DFT results

HfMn3Rh4 (P4/mmm) / r2SCAN / formation energy from the elements: -0.66 eV per atom
Mg4V4B6O5 (R-3m) / PBE / formation energy from the elements: -1.64 eV per atom
LaPtAl (I4_1md) / r2SCAN / formation energy from the elements: -1.05 eV per atom
LiLuS2 (I4_1/amd) / r2SCANh / formation energy from the elements: -2.12 eV per atom
NH4VCl3 (P-3) / r2SCAN+rVV10 / theoretical density: 2.35 g/cc / energy above the convex hull of competing phases: -9 meV/atom / atomization energy per atom: 3.63 eV per atom
EuIr2 (P6_3/mmc) / r2SCAN / modulus of rigidity: 73 GPa / elastic modulus: 194 GPa
Na2Mn(SO4)F2 (C2221) / r2SCAN / net magnetization: 0.00 Bohr magnetons per atom
Nb2WAu2 (P4/nmm) / r2SCAN / formation energy from the elements: -0.06 eV per atom
ZnIrF6 (R-3) / r2SCAN / net magnetization: 0.12 Bohr magnetons per atom
Rb2SnCl6 (rubidium hexachlorostannate) (Fm-3m) / r2SCAN+rVV10 / net magnetization: 0.00 Bohr magnetons per atom
K5TlP2S (Imm2) / HSE06, on r2SCAN+rVV10's cells / HSE06 bandgap pressure coefficient dE_g/dP: 148.3 meV per GPa
SiF4 (silicon tetrafluoride) (I-43m) / r2SCAN+D4 / computed band gap Eg: 8.89 eV
La4CuHg3 (P4/mmm) / r2SCAN / net magnetization: 0.09 Bohr magnetons per atom
Cs3Co2O5 (Pm), transition: Curie / r2SCAN+U fit to orders, Monte Carlo / Curie point from a fit to magnetic orderings: 339 K
vacancy-ordered double perovskite rubidium hexabromopalladate (Fm-3m) / optB86b-vdW / theoretical density: 4.56 g/cc / energy above the convex hull of competing phases: -71 meV/atom
TiBe (Pm-3m), NSP calculation / r2SCAN / atomic volume: 12.6 Å3/atom